Computed values

We ran HSE06 on a Ru-on-Zr substitution in baddeleyite (ZrO2) (spin state with total moment 2 μB for defect charge 0 and 1 μB for defect charge -1) (remark: the host also self-traps holes; such values missed their lab check) and found that its emission linewidth at 0 K for hole capture by the -1 charge state is 0.52 eV.

We ran optB88-vdW//rev-vdW-DF2 on the dissociation of adsorbed SiCl3N(C(CH3)(NCH(CH3)2))(CH(CH3)2) into adsorbed iPr-amd and adsorbed SiCl3 on Co/Si-terminated CoSi(100) (iPr-amd: N,N'-diisopropylacetamidinate) (remark: not checked against measurements; a lower, chelated state may have been missed) and found that its surface reaction energy ΔE, each adsorbate in its own cell is -1.95 eV.

We ran r2SCAN+rVV10 on the reaction GeH2(g) → GeH2* (addition to dangling bonds; the Ge atom bridges the two sites) at two neighbouring atoms of a step's edge (bare Si and bare Si) on otherwise H-passivated Si(001)-2×1 surface with non-rebonded SB steps (lateral cell area of 4.73 nm²) (remark: not checked against measurements) and found that its reaction energy ΔE, separated reactants → product is -3.40 eV.

We ran PBEsol ΔSCF on r2SCAN+rVV10 geometries on a Si atom (bonded to 3 Ru of the surface) of the adsorbed product of the step SiH2* → SiH* + H* (earlier: SiH4 dissociates at its bond to H, then the fragment gives H to the face) on bare Ru(0001) (coverage 0.99 per nm²) (remark: not checked against measurements; one H had left the Si atom beforehand, which the equation doesn't show; the product may have lower forms) and found that its Si 2p3/2 binding energy shift relative to Si bonded to 4 H in gas-phase SiH4, with the work function of the adsorbate-free surface added is -3.23 eV.

When C on O's site with added F near the interface of amorphous Al2O3 on amorphous InGaZnO4 (6.3 Å into the amorphous InGaZnO4 from interface 2) is calculated with r2SCAN (remark: one site in one model; includes a wider rearrangement of the stack; an unsure charge correction; not checked against measurements), the F binding energy relative to interstitial F 6.3 Å into a-InGaZnO4, positive if bound, EF at the VBM of a-InGaZnO4 is 2.79 eV, the binding energy (positive if bound) relative to interstitial F 6.3 Å into the amorphous InGaZnO4, Fermi level at mid-gap of amorphous InGaZnO4 is 3.00 eV and the Eb (positive if bound) vs. interstitial F 6.3 Å into amorphous InGaZnO4, EF at the conduction band minimum of amorphous InGaZnO4 is 3.00 eV.

We ran HSE06 on r2SCAN geometries on an In atom (with a share of the trapped electrons; neighbours O at 2.06, 2.22, 2.23, 2.29 and 2.53 Å; nearest metal In at 2.82 Å; 2.01 Å from the defect) at an O vacancy (charge 0; the missing O was bonded to 3 In and 1 Ga; nearest metals In at 1.9 Å, In at 2.0 Å, In at 2.5 Å, Ga at 2.5 Å and Ga at 2.9 Å) in amorphous InGaZnO4 (remark: such values missed their lab check, which had only other elements; a learned potential made the glass) and found that its ¹¹⁵In C_Q is 170 MHz and its quadrupolar asymmetry is 0.84.

We ran PBEsol on HSE06 geometries on a defect pair of a C monovacancy and a F-on-C substitution in 4H-SiC (4H polytype, charge +2, spin 1/2, on the quasi-cubic site of C and the quasi-cubic site of C, about C1 symmetry, nucleus: F with 2 Si at 1.88 to 1.90 Å, part of the defect, 3.73 Å from the atom with the most spin) (remark: rough, as it's sensitive to the k-mesh; in a test radical the isotropic part was over 25% off the all-electron value) and found that its ¹⁹F isotropic hfc constant is -25.8 MHz and its axial component b of the fluorine-19 hyperfine interaction (A∥ = a_iso + 2b) is 1.87 MHz.

We ran r2SCAN+rVV10 on the 8-formula-unit anatase TiO2 supercell with 4 Hf substituted for Ti (single quasirandom supercell with P21 symmetry at zero stress, a ≤ b along the ideal anatase axes) (remark: not checked against measurements; includes local shifts around the defects) and found that its average polar displacement of Ti along a is 0.029 Å, its mean polar off-centring of titanium along the b axis is 0.029 Å and its mean Ti polar displacement ⟨uc⟩ is 0.000 Å.